Simulation summary

amorphous phase of InGaZnO4 (270 K/ps quench), O atom (neighbours Zn at 2.01 Å (which has 3 O), Ga at 2.02 Å (4 O), Zn at 2.08 Å (4 O), In at 2.19 Å (5 O); 2.51 Å from the defect) at an O vacancy holding one H (charge +1; as H on metal; the missing O was bonded to 1 In, 1 Ga and 1 Zn; nearest metals Ga at 1.8 Å, Zn at 1.9 Å, In at 2.2 Å, Zn at 3.2 Å and Ga at 3.2 Å)
functional: HSE06 ΔSCF on r2SCAN geometries
remark: not checked against measurements; a learned potential made the glass; without the cell's charged background, about 0.2 eV higher per unit of positive charge
core-level O 1s binding-energy shift (relative to its element's mean in the defect-free film): -0.08 eV